{"formula": "O8PdSn3", "sg": "Cmmm", "xc": "DFT-HSE06", "volume [Å3/atom]": 12}